Computed values

gaseous SiCl3(SH), name: trichloro(sulfanyl)silane by binary-encounter-Bethe (BEB) theory on G0W0 levels//ωB97X-D3(BJ) (remark: this method missed its lab check) => maximum total electron ionization cross section σ_max 16.6 Å²
rhombohedral ZnInGaO4 in R3m, platinum replacing gallium (Pt_Ga), ordered model, charge 0, 1 unpaired electron, directional average by HSE06 (partly with r2SCAN force constants) + T-matrix and Boltzmann transport (remark: the same calculation in r2SCAN missed its lab check; leaves out scattering by the defect's spin or reorientation; the real, disordered material conducts heat much less well) => k_L (300 K, defect conc. 1e17 cm⁻³) 24.6 W/(m·K), lattice thermal conductivity at 300 K for a defect concentration of 1 × 10¹⁸ cm⁻³ 24.4 W/(m·K), lattice thermal conductivity at 300 K for a defect concentration of 1 × 10¹⁹ cm⁻³ 22.7 W/(m·K), lattice heat conductivity for 1 × 10²⁰ defects per cubic centimetre at 300 K 16.8 W/(m·K), lattice part of the thermal conductivity at 300 K with 1 × 10²¹ defects per cm³ 8.73 W/(m·K)
C-type Y2O3, nitrogen-germanium pair (N_O–Ge_Y), charge -2, C1 symmetry, local vibrational mode: the only one, mainly a stretch of Ge-N by r2SCAN => proportion of the vibrational mode's kinetic energy localised on the nitrogen of the defect 0.80, fractional contribution to the mode kinetic energy from a Ge neighbour 1.85 Å away from the N of the defect 0.07, angle of the mode eigenvector to a ⟨110⟩ axis at the defect's nitrogen atom 9 °
cleavage of the Si–N bond in the cluster model Si(OSiH3)3–NHSiH3 of silicon oxynitride by HF with H3PO4 in water, reactants plus 3 explicit H2O, preformed etchant complex conc. 1 M, associative mechanism by ωB97M-V/C-PCM//B3LYP-D4 (remark: this method missed its lab check; the change with temperature is unreliable; ωB97M-V's Si-N barriers are far below those from measured etch rates) => log10 k (Eyring, per bond, k in s⁻¹, 80 °C, 1 M preassociated etchant) 0.5, log10 k (Eyring, per bond, k in s⁻¹, 160 °C, 1 M preassociated etchant) 0.7
wurtzite AlN, cerium replacing aluminum (Ce_Al), uncharged, spin moment 1 μ_B per defect, 1e20 defects per cm³, 300 K, single-mode relaxation time approximation by PBEsol (partly with r2SCAN force constants) + T-matrix and Boltzmann transport (remark: the same calculation in r2SCAN missed its lab check; leaves out scattering by the defect's spin or reorientation; sensitive to a small gap between the defect's levels) => upper cutoff frequency for 50% of the cumulative phonon thermal conductivity 6.6 THz, phonon mean free path at 50% cumulative thermal conductivity 46 nm
monoclinic ZrO2 in P21/c, C on O's site next to Ti on Zr's site, charge -1, spin 1/2, on the O site with 4 Zr at a mean 2.21 Å, about C1 symmetry, nucleus: Ti with 6 O at 1.91 to 2.42 Å and 1 C at 1.99 Å, part of the defect, 1.99 Å from the atom with the most spin by DD-PBE0 on HSE06 geometries (remark: this charge is never the stable one) => N↑ − N↓ in the atom's Voronoi cell -0.027 electrons
wurtzite ZnO in P63mc, vacancy-sulfur pair (V_Zn–S_O), charge -1, spin 1/2, about Cs symmetry, nucleus: Zn with 3 O at 1.94 to 1.96 Å and 1 S at 2.31 Å, 2.31 Å from the atom with the most spin by HSE06 (remark: this charge is never the stable one; the isotropic part lacks core polarization) => ⁶⁷Zn isotropic hyperfine interaction A_iso -6.44 MHz, ⁶⁷Zn anisotropic hyperfine constant b (A∥ = a + 2b) 2.33 MHz
bare β-Mo2N(001), recoil ejection of Mo from the surface, momentum imparted along the outward normal to Mo lying 0.43 Å below the uppermost atom and held to the surface by 2 Mo-N bonds, 1.44 nm² surface cell at 0 K by r2SCAN molecular dynamics (remark: not checked against measurements; from the kinematics of one elastic head-on hit from behind, so not a sputtering threshold) => incident He ion energy E_i at which T_max reaches the recoil threshold 49.6 eV, incident Ne ion energy E_i at which T_max reaches the recoil threshold 13.3 eV, incident Ar ion energy E_i at which T_max reaches the recoil threshold 9.19 eV, incident Kr ion energy E_i at which T_max reaches the recoil threshold 7.67 eV, incident Xe ion energy E_i at which T_max reaches the recoil threshold 7.82 eV, lowest primary electron energy able to impart the threshold recoil 265 keV
Ni(CH2CHCH2)2 adsorbed on Ni-terminated δ-Ni2Si(100) (axes b < a < c) precovered with 6.7 CH3 per nm², 1.05 nm² cell by r2SCAN+rVV10//rev-vdW-DF2 (remark: the same calculation in rev-vdW-DF2 missed its lab check on clean surfaces; it binds differently on the clean surface) => ΔE_ads relative to the clean surface (positive = weaker adsorption) 2.81 eV
non-crystalline In–Ga–Zn oxide with [In]:[Ga]:[Zn] = 10:1:1, O atom (neighbours Ga at 1.84 Å (which has 4 O), Zn at 1.87 Å (4 O), In at 2.12 Å (5 O); 3.91 Å from the defect) at an O vacancy holding one H (charge -1; as H on metal; the missing O was bonded to 2 In and 1 Ga; nearest metals In at 1.6 Å, In at 2.1 Å, Ga at 2.4 Å, Zn at 3.6 Å and In at 3.9 Å) by LAK on r2SCAN geometries (remark: such values missed their lab check; a learned potential made the glass; it may ionize in a larger cell; metals trap two of the electrons, and in HSE06 such forms are almost never as stable as charge +1) => C_Q(¹⁷O) 3.65 MHz, asymmetry parameter η of the electric field gradient tensor 0.39
aqueous-phase reaction of H2O with Si(OH)3-SiH(SiH3)2 (Si cluster model) that breaks the Si-Si bond, associative mechanism, in pure water, 3 extra water molecules treated explicitly by LC-ωPBE-D3(BJ)/SMD//B3LYP-D4 (remark: this method missed its lab check; in ωB97M-V/SMD it lies below a neighboring minimum, so is no barrier from that side) => ΔG of TS1 for Si-O bond formation at 25 °C with respect to the separate reactants 56.4 kJ mol⁻¹, G(TS3, H transfer) − G(isolated reactants) at 25 °C 56.4 kJ mol⁻¹
a-Ga-Zn-O (cation ratio Ga:Zn = 1:1), O atom (bonded to 2 Ga and 1 Zn at 1.85 to 1.94 Å), no defects, quench #4 by LAK on r2SCAN geometries (remark: such values missed their lab check; a learned potential made the glass) => C_Q(¹⁷O) 5.31 MHz
Cl on O's site in amorphous Ga-Zn oxide (Ga:Zn = 2:1), mean over 3 sites with 2 Ga + 1 Zn around the replaced O by HSE06 (remark: a learned potential made the glass; not checked against measurements) => Fermi level, counted upwards from the conduction band minimum, at which the ion takes two electrons and parts into a neutral O vacancy and a distant ion (charge +1) 0.04 eV
an isolated pair of neutral Hf and Tl atoms, lowest electronic state found, relative to the separate atoms by scalar-relativistic ωB97M-V (remark: not checked against measurements) => interaction energy ΔE_int at 1 Å 326.7 eV, interaction energy ΔE_int at 1.1 Å 208.3 eV
the aqueous cleavage of the Si-Si bond of Si(OSiH3)(SiH3)(OH)-SiH3 (a cluster model of silicon with oxygen) by F⁻, 3 further explicit waters, etchant at 1 mol/L, associative path by B3LYP-D4/C-PCM (remark: this method missed its lab check) => free energy rise between the two structures that determine the ωB97M-V barrier (25 °C) 67.7 kJ mol⁻¹
the reaction MoBr4* → MoBr3* + Br* on Si-terminated hexagonal MoSi2(10-11) by harmonic transition-state theory on r2SCAN+rVV10//rev-vdW-DF2 (remark: the same calculation in rev-vdW-DF2 missed its lab check on barriers; the surface itself rearranges; it probably has a faster way to split) => decadic logarithm of the forward rate coefficient in s⁻¹ at 200 °C 11.2, decadic logarithm of the forward rate coefficient in s⁻¹ at 300 °C 11.4, decadic logarithm of the forward rate coefficient in s⁻¹ at 400 °C 11.6, base-10 logarithm of the per-site reverse rate constant in s⁻¹ at 300 °C and unit coverages 6.2, reactive sticking coefficient at 300 °C (log10) 0.0
clean β-Ga2O3(010) slab, surface Ga atom (bonded to 3 O, and to F of the adsorbate; 0.1 Å below the adsorbate-free surface's top heavy atom; Ga-O 1.80 to 1.88 Å, Ga-adsorbate F 1.89 Å) beside reacted HF (split into F (on Ga) and H (on O)), surface coverage 0.73 nm⁻² by HSE06 ΔSCF on r2SCAN+rVV10 geometries (remark: its lab check passed, but had no case like this; the surface is metastable, as it has a lower form; its calibration, in a metal, may not carry over; other products may be lower) => Ga 2p3/2 BE (vs. E_vac of the adsorbate-free surface, one-point calibration to experiment) 1124.32 eV
a-In-Zn-O (cation ratio In:Zn = 2:1), Zn atom (bonded to 3 O; to 4 O without the defect; 3.73 Å from the defect) at interstitial H (charge -1; as a hydroxyl; nearest metals In at 2.4 Å, In at 2.7 Å, In at 2.7 Å, In at 2.8 Å and Zn at 2.8 Å) by r2SCAN (remark: such values missed their lab check; a learned potential made the glass; the structure isn't a minimum in HSE06; it may ionize in a larger cell; metals trap two of the electrons, and in HSE06 such forms are almost never as stable as charge +1) => zinc-67 quadrupolar coupling C_Q 13.1 MHz, asymmetry parameter η of the electric field gradient tensor 0.86
a-In-Ga-O (cation ratio In:Ga = 3:1), O atom (bonded to 3 In and 1 Ga at 1.85 to 2.36 Å), no defects, quench #8 by LAK on r2SCAN geometries (remark: such values missed their lab check; a learned potential made the glass) => C_Q(¹⁷O) -2.51 MHz
α-cristobalite SiO2(101) surface with 4.9 single silanol groups per nm², band of the bend of CH bonded to two C and Ru (the 2nd highest in wavenumber of 6 such; one mode per cell) at the reacting site before the step O-Ru(C5H5)(CO)2* + H2O → O-Ru(OH)(CO)2* + CpH (earlier: RuCpEt(CO)2 binds at O-H and loses Et as C2H6), A_cell = 1.6 nm² by r2SCAN+rVV10 (remark: such values missed their lab check in r2SCAN+rVV10) => harmonic normal-mode frequency 1278 cm⁻¹, harmonic frequency with H replaced by D 1003 cm⁻¹
cubic InAl3As4 in P-43m, zinc replacing aluminum (Zn_Al), alloy with an ordered atomic arrangement by r2SCAN => Bader charge of the Zn atom in charge state 0 0.60 e, Bader charge of the Zn atom in charge state -1 0.60 e
HfZrO4 in Pc, hydrogen-tungsten pair (H_i–W_Hf), spin magnetic moments of 1 and 2 μB in charge states +2 and +1, respectively, metastable in charge state +1 by r2SCAN + one-dimensional multiphonon theory with HSE06 coupling (remark: the pair isn't bound at some charges; from an extrapolated curve; other routes probably dominate; such values missed their lab check badly, and real capture can be far faster) => electron capture cross section by direct multiphonon emission at 300 K for the defect in charge state +2 2.9e-17 cm²
4H-SiC, titanium-beryllium pair (Ti_Si–Be_Si), Si(h) and Si(k) sites, total magnetization 1 μ_B (q = -1) and 0 μ_B (q = -2) by HSE06 (remark: such values missed their lab check) => relaxation energy in charge state -1, from the equilibrium geometry of charge state -2 0.39 eV, S (q = -1, from the q = -2 geometry) 6.6, effective phonon energy ħΩ in charge state -1, along the -1/-2 configuration coordinate 52 meV, relaxation energy in charge state -2, from the equilibrium geometry of charge state -1 0.71 eV, S (q = -2, from the q = -1 geometry) 9.2, effective phonon energy ħΩ in charge state -2, along the -1/-2 configuration coordinate 74 meV
an O vacancy near the interface of Al2O3 on Si(001), 1.0 Å into the amorphous Al2O3 from interface 2, the lower (001) face of Si against Al2O3, at a site bonded to 2 Al + 1 Si by HSE06 (remark: one site in one model; one charge is only metastable; a lower structure may be missing; this method missed its lab check; includes rebonding) => E − E_v of Si for the vertical +2 → +1 transition 0.20 eV, energy gained by relaxing the defect in charge state +1 from the geometry of charge state +2 0.23 eV, ΔQ between the relaxed geometries of charge states +2 and +1 7.0 amu^½ Å
H_i near the interfaces of ZrO2 with a SiO2 interlayer on Si(001), 2.4 Å into the amorphous ZrO2 from interface 2, the first interface of SiO2 with ZrO2, bonded to 1 O at charge +1, bonded to 2 Zr at charge -1, Fermi level at the VBM of Si, against H2 molecules by HSE06 (remark: one site in one model; not converged with the cell's size; not checked against measurements) => formation energy of the defect with charge q = +1 -0.65 eV
transition state of the gas-phase ligand exchange Pt(acac)2 + SiH2I2 → Pt(acac)I + SiH2IOC(CH3)(CHC(CH3)(O)), singlet path; acac: acetylacetonate by ωB97X-D3(BJ) => d(Pt–O) of the breaking bond 2.00 Å, MBO(Pt–O) for the breaking bond 0.75, d(Si–I) of the breaking bond 2.43 Å, MBO(Si–I) for the breaking bond 1.09, interatomic distance R(Pt-I) of the incipient bond 2.78 Å, forming-bond Pt-I Mayer BO 0.34
amorphous In-Zn oxide (In:Zn = 1:1), O atom (bonded to 2 In and 2 Zn; 3.49 Å from the defect) at an O vacancy (charge 0; the missing O was bonded to 1 In and 3 Zn; nearest metals In at 1.5 Å, Zn at 1.9 Å, Zn at 2.2 Å, Zn at 2.9 Å and Zn at 3.3 Å) by r2SCAN (remark: not checked against measurements; a learned potential made the glass; with the core hole its sign may differ) => initial-state O 1s binding energy relative to the average for oxygen in the defect-free film 0.50 eV, O 1s binding energy shift without final-state effects, relative to the same atom in the absence of the defect 0.08 eV
rutile SnO2, scandium replacing tin (Sc_Sn), total spin moment of 1 μB in the 0 charge state and 0 μB in the -1 charge state by HSE06 + one-dimensional multiphonon theory (remark: the carrier changes its orbital on the way; from an extrapolated curve; near or past the s-wave limit, so it only shows fast capture; such values missed their lab check badly, and real capture can be far faster) => hole capture cross section by direct multiphonon emission at 300 K for the defect in charge state -1 2.5e-13 cm², hole capture cross section by direct multiphonon emission at 150 K for the defect in charge state -1 3e-13 cm², hole capture cross section by direct multiphonon emission at 450 K for the defect in charge state -1 2.3e-13 cm², nonradiative hole capture coefficient at 300 K, direct multiphonon emission, for a centre initially in charge state -1 2.5e-06 cm³/s, E_a(σ_p) near 300 K, q = -1 before capture 0.00 eV
N on O's site near the interface of amorphous HfO2 on amorphous In3GaZn2O8, 0.5 Å into the amorphous HfO2 from interface 1, at a site bonded to 2 Hf + 1 In + 1 Zn by HISS (remark: one site in one model; includes a wider rearrangement of the stack; not converged with the cell's size; the same calculation in HSE06 missed its lab check) => (+5/+4) charge transition level above the a-In3GaZn2O8 VBM 1.43 eV, (+4/-1) charge transition level above the a-In3GaZn2O8 VBM 1.93 eV
aqueous-phase reaction of H3PO4, aided by H3O⁺, with the silicon nitride model compound Si(OH)3-NHSiH3 to break the Si–N bond, reactants plus 3 explicit H2O, preformed etchant complex conc. 1 M, associative mechanism by LC-ωPBE-D3(BJ)/SMD//B3LYP-D4 (remark: this method missed its lab check) => G_rel of the reactant complex (RC) at 25 °C, with the infinitely separated reactants set to zero 14.7 kJ mol⁻¹, ΔG of TS1 for Si-O bond formation at 25 °C with respect to the separate reactants 40.2 kJ mol⁻¹, relative Gibbs energy of the intermediate adduct (25 °C, separated reactants taken as zero) 1.1 kJ mol⁻¹, ΔG(isolated reactants → transition state 2) for cleavage of the Si–N bond at 25 °C 20.0 kJ mol⁻¹, Gibbs energy ΔG of the post-reactive complex relative to the reactants at infinite separation (25 °C) -44.9 kJ mol⁻¹
orthorhombic HfO2 in Pca21, hydrogen-yttrium pair (H_i–Y_Hf), C1 geometry, q = -2 by RPBE at r2SCAN's lattice => average H–Hf bond length (2 bonds of the defect H, 96-site supercell, single k-point) 2.023 Å
Zn substituting for Si near the a-SiO2/a-InGaZnO4 interface, within a-SiO2, 2.1 Å beyond interface 2, first shell of 4 O by HSE06 (remark: one site in one model; a metastable level; includes a wider rearrangement of the stack; involves a charge at which the stack's own anions bond to each other; not converged with the cell's size; this method missed its lab check; includes rebonding) => ΔQ between the relaxed geometries of charge states 0 and -1 27.6 amu^½ Å